Simulation summary

* PdAgS4 (P2/c), (010)-oriented surface, d_slab = 11.6 Å: DFT (PBEsol) electronic density of states near the Fermi level (within about 0.2 eV) 0.564 states/eV per atom
* cobalt (Co) (R-3m), (0001)-oriented surface, d_slab = 22.6 Å: DFT (r2SCAN) electronic density of states near the Fermi level (within about 0.2 eV) 0.788 states/eV per atom, spin polarisation in the vicinity of the Fermi level -67.39 %, maximum spin magnetic moment on a single atom 2.128 μB
* ZrNbAlC (P-6m2), (11-20) surface, 4.8 Å film: r2SCAN+rVV10 electronic density of states near the Fermi level (within about 0.2 eV) 0.575 states/eV per atom
* Mo5Al3 (I4/mcm), (001)-oriented surface, d_slab = 6.6 Å: DFT (PBEsol) electronic density of states near the Fermi level (within about 0.2 eV) 0.762 states/eV per atom
* NiCuSn2 (P-3m1), (11-20)-oriented surface, d_slab = 8.0 Å: r2SCAN+rVV10 electronic density of states near the Fermi level (within about 0.2 eV) 0.610 states/eV per atom
* ordered TiIn0.5Al0.5 (P4/mmm), (110)-oriented surface, d_slab = 4.1 Å: DFT (PBEsol) electronic density of states near the Fermi level (within about 0.2 eV) 2.215 states/eV per atom
* Ti2Pd2Sn (R-3m), (0001)-oriented surface, d_slab = 4.7 Å: vdW-DF electronic density of states near the Fermi level (within about 0.2 eV) 1.355 states/eV per atom, spin polarisation in the vicinity of the Fermi level 11.36 %, maximum spin magnetic moment on a single atom 0.372 μB
* CoPd4Al5 (P4/mmm): HISS electronic density of states near the Fermi level (within about 0.2 eV) 0.231 states/eV per atom, spin polarisation in the vicinity of the Fermi level -4.91 %, maximum spin magnetic moment on a single atom 1.595 μB
* Sc6RuCo (I4/mmm), (100) surface, 4.4 Å film: DFT (r2SCAN) electronic density of states near the Fermi level (within about 0.2 eV) 0.874 states/eV per atom, spin polarisation in the vicinity of the Fermi level -4.81 %, maximum spin magnetic moment on a single atom 1.292 μB
* ScTaGa (P4/nmm), (001)-oriented surface, d_slab = 14.9 Å: r2SCAN+D3(BJ)-ATM (remark: doubtful) electronic density of states near the Fermi level (within about 0.2 eV) 0.440 states/eV per atom
* GaGe2Sb (I-42d): r2SCAN+SOC electronic density of states near the Fermi level (within about 0.2 eV) 0.011 states/eV per atom
* HgSbAs (P3m1): DFT (r2SCAN) electronic density of states near the Fermi level (within about 0.2 eV) 0.250 states/eV per atom, average band velocity magnitude at EF 8.031 10⁵ m/s
* Al2Cu (P21/m), (010)-oriented surface, d_slab = 7.0 Å: hybrid DFT (HSE06) (remark: doubtful) electronic density of states near the Fermi level (within about 0.2 eV) 0.228 states/eV per atom
* La2Pd6Al (P-3m1), (10-10)-oriented surface, d_slab = 5.0 Å: HSE12s electronic density of states near the Fermi level (within about 0.2 eV) 0.393 states/eV per atom
* Pt5Cu (C2/m): DFT (PBEsol) electronic density of states near the Fermi level (within about 0.2 eV) 1.171 states/eV per atom, Voigt–Reuss–Hill shear modulus 82.02 GPa, Young's modulus (Voigt–Reuss–Hill average) 223.3 GPa, νH 0.361, longitudinal acoustic velocity (polycrystalline average) 4.361 km/s, speed of sound (shear waves, polycrystal) 2.033 km/s
* TiMoAl2 (Imm2), (100) surface, 12.2 Å film: r2SCAN+SOC electronic density of states near the Fermi level (within about 0.2 eV) 0.707 states/eV per atom
* VMo (Fd-3m), (111)-oriented surface, d_slab = 10.5 Å: hybrid DFT (HSE06) electronic density of states near the Fermi level (within about 0.2 eV) 0.760 states/eV per atom
* YScZnIn (F-43m), (110)-oriented surface, d_slab = 7.5 Å: r2SCAN+rVV10 electronic density of states near the Fermi level (within about 0.2 eV) 0.940 states/eV per atom
* TaWSi, slab model of the (010) surface, ~9 Å thick ({100} of the parent tetragonal lattice), outermost Ta replaced by Nb: DFT (PBEsol) electronic density of states near the Fermi level (within about 0.2 eV) 0.895 states/eV per atom
* MgPd2As, slab model of the (001) surface, thickness ≈ 8 Å, indices referred to the ordered cell: DFT-LDA electronic density of states near the Fermi level (within about 0.2 eV) 0.463 states/eV per atom
* Pt2Ni3Al5 (P4/mmm), (101)-oriented surface, d_slab = 8.7 Å: r2SCAN+rVV10 electronic density of states near the Fermi level (within about 0.2 eV) 0.429 states/eV per atom
* HfFe4Ge2 (P42/mnm), (100)-oriented surface, d_slab = 3.5 Å: DFT (r2SCAN) electronic density of states near the Fermi level (within about 0.2 eV) 0.776 states/eV per atom, spin polarisation in the vicinity of the Fermi level -12.29 %, maximum spin magnetic moment on a single atom 2.992 μB
* CaNbRh2, slab model of the (110) surface, ~9 Å thick, indexed on the ordered crystal's axes, outermost Ca replaced by Li: DFT (r2SCAN) electronic density of states near the Fermi level (within about 0.2 eV) 0.909 states/eV per atom
* Sr4IrPd (C2/c), (001)-oriented surface, d_slab = 9.6 Å: DFT (r2SCAN) electronic density of states near the Fermi level (within about 0.2 eV) 0.678 states/eV per atom
* YIr2P2 (P4/nmm), (100)-oriented surface, d_slab = 8.2 Å: r2SCAN+D3(BJ)-ATM electronic density of states near the Fermi level (within about 0.2 eV) 0.381 states/eV per atom
* TiRh2, (010) film, about 8 Å thick, with Ir for the outermost Rh: DFT (PBEsol) electronic density of states near the Fermi level (within about 0.2 eV) 0.874 states/eV per atom
* Cr8N (P42/mnm), (100)-oriented surface, d_slab = 12.4 Å: DFT (r2SCAN) electronic density of states near the Fermi level (within about 0.2 eV) 0.901 states/eV per atom
* ZrCu2Zn (Fm-3m), (110)-oriented surface, d_slab = 4.3 Å: hybrid DFT (HSE06) (remark: doubtful) electronic density of states near the Fermi level (within about 0.2 eV) 0.390 states/eV per atom
* RhCoZnAl (F-43m), (110) surface, 4.1 Å film: DFT (PBEsol) electronic density of states near the Fermi level (within about 0.2 eV) 1.274 states/eV per atom, spin polarisation in the vicinity of the Fermi level -63.43 %, maximum spin magnetic moment on a single atom 1.125 μB
* TiNbMnRu, slab model of the (110) surface, ≈9 Å thick, Mn → Ni substitution at the outermost Mn sites: DFT (r2SCAN) electronic density of states near the Fermi level (within about 0.2 eV) 0.557 states/eV per atom
* YIr4Ga6 (I-42m), (001)-oriented surface, d_slab = 13.8 Å: HISS electronic density of states near the Fermi level (within about 0.2 eV) 0.438 states/eV per atom
* TiNb3Ga2 (Cmmm): DFT (r2SCAN) electronic density of states near the Fermi level (within about 0.2 eV) 0.699 states/eV per atom